Simulation summary

Formula  Case  Theory  Remark  Result
the gas-phase reaction Ta(CH3)3Cl2 → Ta(CH3)2Cl2 + CH3  -  RPBE//PBE0-D3(BJ)  not checked against measurements  reaction enthalpy at 298 K 216.7 kJ/mol
Ir(CH<sub>2</sub>CHCHCH<sub>2</sub>)(ad) + O(ad) → Ir(ad) + CH<sub>2</sub>CHCH(CH<sub>2</sub>)O(ad) on Ir(111)  -  rev-vdW-DF2  this method puts whole depositions too far uphill  reaction energy (each species adsorbed separately) 0.82 eV
a-InGaZnO (In:Ga:Zn = 1:2:1)  H atom (neighbours Ga at 1.59 Å (which has 3 O), In at 1.97 Å (5 O); nearest O at 2.64 and 2.69 Å) at an O vacancy holding one H (charge 0; as H on metal; the missing O was bonded to 1 In and 2 Ga; nearest metals Ga at 1.9 Å, In at 2.1 Å, Ga at 2.6 Å, Zn at 2.7 Å and In at 3.3 Å)  HSE06 on r²SCAN geometries  a learned potential made the glass; this form is never the stable one in HSE06  net s spin on the atom (in its PAW sphere) 0.002 electrons
the reaction cyclo[C(CHCH3)CHCHCHCHCH]* + O* → cyclo[C(CHCH2)CHCHCHCHCH]* + OH* on Ru(10-11)  -  harmonic transition-state theory on rev-vdW-DF2  this method missed its lab check on barriers  log10 of the forward rate constant in s⁻¹ (200 °C, per site at unit coverages) 0.8; log10 of the forward rate constant in s⁻¹ (300 °C, per site at unit coverages) 2.9; log10 of the forward rate constant in s⁻¹ (400 °C, per site at unit coverages) 4.4; log10 of the backward rate constant in s⁻¹ (300 °C, per site at unit coverages) 3.3
amorphous SiO2 with 4.1 F per nm²  ligand transfer F* + HCl → Cl* + HF, which hands Cl to a top Si atom (originally bonded to 3 O and 1 F), 1.45 nm² cell  r²SCAN+rVV10  not checked against measurements; one patch of a glass that a learned potential made  adsorption energy before reaction (negative if bound) -0.29 eV; reaction energy (from the separated reactants to the separated products) 0.57 eV; reaction energy (from the separated reactants to the adsorbed products, before desorption) 0.24 eV; desorption energy of the gaseous product 0.34 eV
clean Si(001) 2×1 surface, four-dimer cell  neutral Sb atom on Si's site, 1.18 nm² slab cell  RPBE//r²SCAN+rVV10  r2SCAN+rVV10 missed its lab check  segregation energy from the ninth atomic layer to the top atomic layer (negative if favourable) -1.63 eV; segregation energy from the ninth atomic layer to the second atomic layer (negative if favourable) -0.61 eV; segregation energy from the ninth atomic layer to the third atomic layer (between the dimer rows) (negative if favourable) -0.50 eV; segregation energy from the ninth atomic layer to the third atomic layer (under a dimer row) (negative if favourable) -0.30 eV; segregation energy from the ninth atomic layer to the fourth atomic layer (between the dimer rows) (negative if favourable) -0.45 eV; segregation energy from the ninth atomic layer to the fourth atomic layer (under a dimer row) (negative if favourable) -0.37 eV
MoO<sub>2</sub>(ad) → MoO(ad) + O(ad) on β-Mo<sub>2</sub>N(001) (Mo/N-terminated)  -  r²SCAN+rVV10//rev-vdW-DF2  the same calculation in rev-vdW-DF2 missed its lab check  activation barrier from the adsorbed reactant 1.99 eV
gaseous RuF3Cl  name: chlorotrifluororuthenium  ωB97X-D3(BJ)  a ground state's spin is unsure  zero-point energy 0.213 eV; lowest harmonic wavenumber 94 cm-1; highest harmonic wavenumber 710 cm-1
adsorbate-free Rh (111) facet  surface Rh atom (bonded to 9 Rh, and to Cl of the adsorbate; level with the adsorbate-free surface's top heavy atom; one of 10 alike) beside reacted GeCl4 (split into Ge (on Rh) and 4 × Cl (on Rh)), at a coverage of 1.01/nm²  r²SCAN+rVV10  other products may be lower  shortest bond length Rh-Rh 2.62 Å; longest bond length Rh-Rh 2.74 Å; bond length Rh-Cl (to the adsorbate) 2.43 Å
reaction SiOC(CH3)(CHC(CH3)(O))* → acac* + Si* on Si-terminated PtSi(011) (axes b < a < c)  acac: acetylacetonate  harmonic transition-state theory on rev-vdW-DF2  this method missed its lab check on barriers; the barrier may be too low, as DFT didn't follow the whole path; a much lower path may exist  log10 of the forward rate constant in s⁻¹ (200 °C) -0.1; log10 of the forward rate constant in s⁻¹ (300 °C) 2.4; log10 of the forward rate constant in s⁻¹ (400 °C) 4.1; log10 of the backward rate constant in s⁻¹ (300 °C, per site at unit coverages) 4.2
a-InGaZnO<sub>4</sub> cooled at a rate of 3 × 10¹² K/s  In atom (bonded to 5 O; 3.16 Å from the defect) at an O vacancy holding one H (charge +1; as H on metal; the missing O was bonded to 1 In and 2 Ga; nearest metals Ga at 1.5 Å, Ga at 2.0 Å, In at 2.5 Å, In at 3.2 Å and Ga at 3.6 Å)  LAK on r²SCAN geometries  such values missed their lab check, which had only other elements; a learned potential made the glass; includes a lasting rearrangement of the glass  quadrupole coupling C_Q of ¹¹⁵In -147 MHz
bare TiSi<sub>2</sub> (001) substrate (C54 phase)  intact adsorbed CoCp2, at a coverage of 0.64/nm²  r²SCAN on r²SCAN+rVV10 geometries  the thin slab distorts; the surface is metastable, as it has a lower form; partly dissociated, with a bond stretched by over 18%  work function with the adsorbate 3.72 eV